First-principles data

orthorhombic Cs2InBiH2 [Imm2, No. 44]; G0W0 with spin-orbit coupling; calculated band-gap energy: 1.91 eV
tetragonal BaZnSb8 [P4/nmm, No. 129]; r²SCAN+rVV10; theoretical density: 6.67 g/cm³; energy relative to competing phases: 62 meV/atom; cohesive energy per atom: 2.87 eV/atom; N(EF): 0.36 per eV per atom
trigonal CaIr2P2 [P3_221, No. 154]; r²SCAN+rVV10; net magnetic moment μ: 0.00 Bohr magnetons per atom
ThCr2Si2-type ScCo2Si2; r²SCAN; minimum over directions of the r2SCAN phonon-limited resistivity ρ at room temperature: 9.05 μΩ-cm; r2SCAN electrical resistivity anisotropy ratio (max/min): 2.09; electron-phonon resistivity at 77 K in the Ziman approximation: 1.39 μΩ-cm; phonon-limited (1/ρ)(dρ/dT) at room temperature from r2SCAN: 0.402 % per K; Drude relaxation time at room temperature (r2SCAN): 20.5 fs; r2SCAN plasma frequency: 4.15 eV
orthorhombic Ca3Pd [Pnma, No. 62]; r²SCAN; formation energy per atom: -0.42 eV/atom
trigonal CaMgZnP2 [P3m1, No. 156]; HSE; formation energy per atom: -0.95 eV/atom
rhombohedral B3PS2 [R3m, No. 160]; HSE; calculated minimum vertical gap between the valence and conduction bands: 3.59 eV
BiBO3 [R-3c]; HSE; electronic contribution to the dielectric constant: 4.32; min ω_opt(Γ): -120 cm-1; maximum phonon frequency ω_max at Γ (with NAC): 1336 cm-1